We ran MACE-MPA-0 (machine-learned potential) on V4NiPd2 (Cmmm) and found that its incompressibility is 167 GPa. We ran WC on a slab cut parallel to the (10-11) plane of AuAg4 (thickness ≈ 10 Å, indexed as {733} in the underlying cubic cell) and found that its work function φ is 4.4 eV. When the (001) surface of UCrO4 (P21/c) (5.3 Å film) is calculated with r²SCAN (remark: doubtful), the net magnetic moment μ is 0.3 μB/atom. We ran HSE12 on B substituting for C in Hf3AlCN (P-3m1) (1 in 8) (remark: doubtful: the average over energy may be far from the value at the Fermi level itself, and can even change the other way) and found that its density of states within about 0.4 eV of the Fermi energy is 0.266 states/eV per atom. When a neutral vacancy on the Co sublattice (VCo) in Ta2CoAl3 (R-3m) (supercell size: 24 atoms) is calculated with GGA-PBEsol, the density of states within about 0.4 eV of the Fermi energy is 0.792 states/eV per atom. When Ag3Al (11-20) (P-6m2) (4.3 Å slab) is calculated with AM05 (remark: doubtful: it includes the strain energy of another functional's geometry), the γ_surf is 1.4 J m-2. When As substituting for Te in Rb2KTeH (P4/mmm) (1 in 8) is calculated with PBEsol+SOC, the net spin magnetization integrated over the cell is 0.912 μ_B, the largest local magnetic moment (spin contribution) is 0.283 μ_B and the maximum absolute m_orb over all atomic sites is 0.014 μ_B. When Y2NiAs2 (P63/mmc) is calculated with r²SCAN, the enthalpy of formation is -1.4 eV per atom.